First-principles data

formula, system, theory, remark, "log₁₀ of the first-order rate constant for barrier crossing at 100 °C, in s⁻¹", "log₁₀ of the first-order rate constant for barrier crossing at 200 °C, in s⁻¹", "log₁₀ of the first-order rate constant for barrier crossing at 300 °C, in s⁻¹", "log₁₀ of the first-order rate constant for barrier crossing at 400 °C, in s⁻¹"
α-cristobalite SiO2(101) with 4.9 single silanols per nm², "reaction O-H* + O-SiCl3* → (O)2SiCl2* + HCl (later ligand exchange; following O-H* + SiCl4 → O-SiCl3* + HCl; the grafted Si is bonded to one O of the surface), 1.63 nm² cell", transition-state theory on ωB97M-V//r2SCAN+rVV10, r2SCAN+rVV10 missed its lab check on barriers, -7.8, -3.7, -1.1, 0.8